DFT results

## orthorhombic PbO
r2SCAN meta-GGA results
electronic dielectric permittivity εel (r2SCAN meta-GGA): 6.33

## Li7Mg2Ga7O16 [P2/m]
r2SCAN meta-GGA results
electronic dielectric permittivity εel (r2SCAN meta-GGA): 3.44

## Tl₂C₂O₅ [No. 15]
r2SCAN meta-GGA results
electronic dielectric permittivity εel (r2SCAN meta-GGA): 3.62

## CaMgSn2O6 [R3]
r2SCAN meta-GGA results
electronic dielectric permittivity εel (r2SCAN meta-GGA): 3.83

## bixbyite In2O3 [Ia-3]
r2SCAN meta-GGA results
electronic dielectric permittivity εel (r2SCAN meta-GGA): 4.32
experiment: electronic permittivity = 4.5

## InTiSBr5 [P2/m]
r2SCAN meta-GGA results
electronic dielectric permittivity εel (r2SCAN meta-GGA): 4.56

## KMg₂InCl₆ [No. 123]
r2SCAN meta-GGA results
electronic dielectric permittivity εel (r2SCAN meta-GGA): 3.19

## KVO₂(TeO₃) [No. 33]
r2SCAN meta-GGA results
electronic dielectric permittivity εel (r2SCAN meta-GGA): 4.07